{"formula": "Ti2Ag", "sg": "I4/mmm", "xc": "r²SCAN", "imaginary part of the interband dielectric function at 3 eV": 12, "imaginary part of the interband dielectric function at 5 eV": 5.6}
{"formula": "AgHg2NpO6", "sg": "P-1", "xc": "r2SCAN+rVV10", "valence-band separation Ev1 − Ev2 [eV]": 0.81}
{"formula": "BGaH3KO10P2", "sg": "C2/c", "xc": "r²SCAN", "O 2p orbital occupancy per atom": 5.0, "occupied O 2p band center relative to the valence band maximum [eV]": -2.94}
{"formula": "TaCo2Ni", "sg": "R-3m", "xc": "r²SCAN", "magnetisation μ0M [T]": 0.24, "Fermi-level spin polarization [%]": -68}
{"formula": "BiNiTi", "sg": "Pmma", "xc": "r2SCAN+rVV10", "Vzz at the Ti nucleus [×10²¹ V/m²]": 2.44, "quadrupole asymmetry parameter for titanium": 0.80, "magnitude of CQ(Ti) [MHz]": 14.6, "maximum titanium nuclear quadrupole resonance (NQR) frequency [MHz]": 2.90, "Vzz at the Ni nucleus [×10²¹ V/m²]": 7.32, "quadrupole asymmetry parameter for nickel": 0.39}
{"formula": "Al11Cr4", "sg": "P-1", "xc": "r²SCAN", "largest spin magnetic moment in an atom-centered sphere [μB]": 2.54}
{"formula": "O10PaPu4", "sg": "I4/m", "xc": "r2SCAN+U", "formation enthalpy [eV/atom]": -3.8}
{"formula": "CaZn11Al", "sg": "C2/m", "xc": "r²SCAN", "hyperbolic spectral bandwidth Δ(ħω) [eV]": 0.00, "avg. Im ε_inter for λ from 800 to 2500 nm": 67}